{"formula": "(2×1)-reconstructed Si(100) surface with one H per dimer atom, of which 6.8 per nm² are then replaced with I", "case": "recoil ejection of I from the surface, one trajectory with 3.732 eV imparted along the outward normal to the topmost atom, I, held to the surface by 1 I-Si bond, 1.18 nm² surface cell at 0 K", "xc": "r2SCAN molecular dynamics", "local magnetic moment in the atomic spheres of the I at 23.62 fs [Bohr magnetons]": 0.00, "local magnetic moment in the atomic spheres of the I at 47.47 fs [Bohr magnetons]": 0.00, "local magnetic moment in the atomic spheres of the I at 79.26 fs [Bohr magnetons]": 0.00, "local magnetic moment in the atomic spheres of the I at 122.98 fs [Bohr magnetons]": 0.37, "local magnetic moment in the atomic spheres of the I at 174.65 fs [Bohr magnetons]": 0.41}